First-principles data

At the r²SCAN level, Ir substituting for Ta in rock-salt TaC (Fm-3m) (1 in 16) shows a DOS within ~0.4 eV of E<sub>F</sub> of 0.328 states/eV per atom.